Calculated properties

Within DFT (r2SCAN), a Si dangling bond (backed by two O and one Si) near the interface of SiO2 on Si0.75Ge0.25(110) strained to Si (1.4 Å into the amorphous SiO2 from interface 1, total charge 0, reaction: Si-H + H′2 → Si-H′ + HH′) (remark: one path at one site in one model; the same calculation in HSE06 missed its lab check) is found to have a forward energy barrier of 1.93 eV, an activation energy for the reverse reaction, Ea,r of 2.37 eV and a reaction energy ΔEr (EFS − EIS) of -0.44 eV.

a trivalent carbon defect bonded to three silicon atoms near the interface of SiO2 on the polar faces of 4H-SiC (0.8 Å into the 4H-SiC from interface 2, the C face, (000-1), of 4H-SiC against SiO2, total charge +1, reaction: among the atoms of C-H + H on an anion, a step that breaks C-H and C-H and forms H-H) was studied in HISS (remark: one path at one site in one model; a more direct path may be much lower; a higher saddle may be missing; the same calculation in HSE06 missed its lab check), where its forward energy barrier equals 3.11 eV and its activation energy for the reverse reaction, Ea,r equals 0.92 eV.

a Si dangling bond backed by two O and one Si near the SiO2/Si(111) interface (1.4 Å into the amorphous SiO2 from interface 1, total charge 0, reaction: Si• + H2 → Si-H + H) was studied in hybrid DFT (HSE06) (remark: one path at one site in one model; the released atom ends up bonded, not free; an end point may not be fully relaxed; more than one step, with one saddle converged; this method missed its lab check), where its forward energy barrier equals 0.54 eV.